First-principles data

[r2SCAN] Ga3Pt12Co [P4/mmm]: density of states at the Fermi energy = 0.70 per eV per atom
[r2SCAN] AlMo4V5 [P4/mmm]: density of states at the Fermi energy = 0.54 per eV per atom